DFT results

Task: estimate the r2SCAN on r2SCAN+rVV10 geometries result for a surface Pt atom (bonded to 9 Pt, and to I of the adsorbate; level with the adsorbate-free surface's top heavy atom; one of 6 alike) beside reacted SiH2I2 (split into SiH (on Pt), H (on Pt) and 2 × I (on Pt)) on bare Pt(111) surface (coverage 0.94 per nm²) (remark: other products may be lower).
Answer: ground-state partial charge on Pt from Bader analysis -0.05 e, Q_Bader of Pt (final state, incl. core-hole charge) 0.01 e and spread of initial-state Pt 4f7/2 binding-energy shifts over like sites (maximum minus minimum) 0.11 eV